{"compound": "half-Heusler LiNZn(110)", "system": "5.2 Å slab", "method": "PBE+D3(BJ)", "remark": "doubtful: it includes the strain energy of another functional's geometry", "surface energy [J/m2]": 1.62}
{"compound": "FeNi2Zn(110)", "space_group": "Pmmm", "system": "4.1 Å slab", "method": "DFT-PBEsol", "surface energy [J/m2]": 1.85}
{"compound": "α-cristobalite O2Si(001)", "space_group": "P41212", "system": "10.7 Å slab", "method": "CHGNet 0.3.0 (machine-learned potential)", "surface energy [J/m2]": 1.85, "observed": "O2Si (phase not stated): mean surface energy = 0.287 J/m²"}
{"compound": "Al2In2Sr(100)", "space_group": "Imm2", "system": "4.7 Å slab", "method": "r2SCAN+rVV10", "remark": "doubtful: it includes the strain energy of another functional's geometry", "surface energy [J/m2]": 0.83}
{"compound": "B32 AlLi(110)", "system": "11.2 Å slab", "method": "DFT-PBE", "surface energy [J/m2]": 0.73}
{"compound": "B1 PbTe(001)", "system": "9.6 Å slab", "method": "DFT-PBEsol", "surface energy [J/m2]": 0.27}
{"compound": "Al3Co(111)", "space_group": "Pm-3m", "system": "10.9 Å slab", "method": "PET-OMat-S (machine-learned potential)", "surface energy [J/m2]": 0.86}
{"compound": "AgCa2Zn(010)", "space_group": "Amm2", "system": "6.1 Å slab", "method": "DFT-PBEsol", "surface energy [J/m2]": 0.75}
{"compound": "Sb4SeTe5(010)", "space_group": "Cm", "system": "8.5 Å slab", "method": "PET-OMat-S (machine-learned potential)", "surface energy [J/m2]": 0.18}
{"compound": "CHfW(11-20)", "space_group": "P3m1", "system": "7.7 Å slab", "method": "DFT-PBEsol", "surface energy [J/m2]": 3.24}
{"compound": "LiN3Na2O6(010)", "space_group": "Imm2", "system": "10.3 Å slab", "method": "PBE+D4", "remark": "doubtful: it includes the strain energy of another functional's geometry", "surface energy [J/m2]": 0.25}
{"compound": "NbRu2Ta(110)", "space_group": "P4/mmm", "system": "8.7 Å slab", "method": "DFT-PBE", "surface energy [J/m2]": 2.36}
{"compound": "zinc-blende CTa(110)", "system": "6.7 Å slab", "method": "PET-OMat-S (machine-learned potential)", "surface energy [J/m2]": 2.04, "observed": "CTa (phase not stated): mean surface energy = 1.29 J/m² (1373 K)"}
{"compound": "α-Sr(001)", "system": "15.0 Å slab", "method": "r2SCAN+D3(BJ)", "remark": "doubtful: it includes the strain energy of another functional's geometry", "surface energy [J/m2]": 0.40}
{"compound": "AlCu2InO4(010)", "space_group": "C2/m", "system": "6.2 Å slab", "method": "DFT-PBE", "surface energy [J/m2]": 0.72}
{"compound": "LiAlS2", "space_group": "R3m", "system": "(11-20) surface, 11.3 Å film", "method": "DFT-r2SCAN", "remark": "doubtful: it includes the strain energy of another functional's geometry", "surface energy [J/m2]": 0.39}
{"compound": "Ge4NbTi(110)", "space_group": "F222", "system": "8.6 Å slab", "method": "DFT-r2SCAN", "surface energy [J/m2]": 1.83}
{"compound": "rock-salt OZn(001)", "space_group": "Fm-3m", "system": "10.7 Å slab", "method": "PW91", "remark": "doubtful: it includes the strain energy of another functional's geometry", "surface energy [J/m2]": 0.53}
{"compound": "AlIn2Sb3(100)", "space_group": "I-4m2", "system": "4.6 Å slab", "method": "DFT (LDA)", "remark": "doubtful: it includes the strain energy of another functional's geometry", "surface energy [J/m2]": 0.51}
{"compound": "CsCl-type AgLi(110)", "space_group": "Pm-3m", "system": "9.0 Å slab", "method": "DFT-PBE", "surface energy [J/m2]": 0.61}
{"compound": "HfZrSi2", "space_group": "Pmc21", "system": "(010) surface, 15.9 Å film", "method": "DFT-PBE", "surface energy [J/m2]": 2.27}
{"compound": "Fe2SeTe(100)", "space_group": "Pmmn", "system": "3.9 Å slab", "method": "MACE-MPA-0 (machine-learned potential)", "surface energy [J/m2]": 0.09}
{"compound": "NbSi3C4", "space_group": "P3m1", "system": "(11-20) surface, 4.7 Å film", "method": "DFT-PBEsol", "surface energy [J/m2]": 2.39}
{"compound": "NiPt3Si4(010)", "space_group": "P21/m", "system": "3.5 Å slab", "method": "DFT-PBEsol", "surface energy [J/m2]": 1.46}
{"compound": "AlGaN2(10-10)", "space_group": "R-3m", "system": "3.4 Å slab", "method": "DFT-PBE", "surface energy [J/m2]": 1.86}
{"compound": "rock-salt NTi(110)", "space_group": "Fm-3m", "system": "5.9 Å slab", "method": "WC", "remark": "doubtful: it includes the strain energy of another functional's geometry", "surface energy [J/m2]": 3.03}
{"compound": "MoTa2(001)", "space_group": "Fmmm", "system": "6.8 Å slab", "method": "SCAN", "remark": "doubtful: it includes the strain energy of another functional's geometry", "surface energy [J/m2]": 2.75}
{"compound": "GeMgN2(11-20)", "space_group": "P3m1", "system": "11.2 Å slab", "method": "DFT-PBE", "remark": "doubtful: it includes the strain energy of another functional's geometry", "surface energy [J/m2]": 1.01}
{"compound": "monoclinic GaInO3(100)", "system": "12.9 Å slab", "method": "revPBE+D3(BJ)", "remark": "doubtful: it includes the strain energy of another functional's geometry", "surface energy [J/m2]": 0.75}
{"compound": "bcc Mo(111)", "system": "8.2 Å slab", "method": "PET-OMAD-S (machine-learned potential)", "surface energy [J/m2]": 3.30, "observed": "Mo (bcc, Im-3m): mean surface energy = 2.2 J/m²"}
{"compound": "corundum-type Ga2O3(0001)", "system": "13.5 Å slab", "method": "rSCAN", "remark": "doubtful: it includes the strain energy of another functional's geometry", "surface energy [J/m2]": 1.27}
{"compound": "In2Ni3Sb2(010)", "space_group": "Cm", "system": "6.1 Å slab", "method": "MACE-MPA-0 (machine-learned potential)", "surface energy [J/m2]": 0.87}